initially clean Si(100)-p(2×2) (asymmetric dimers) with 5.1 HF/nm² added, recoil ejection of F from the surface, kick along the outward normal to the F atom, which has 1 F-Si bond to the surface and is outermost, 1.18 nm² cell at 0 K by r²SCAN -> bond length d_F–Si to the substrate before the impulse 1.59 Å, net atomic charge from Bader analysis of the F atom about to be kicked -0.84 e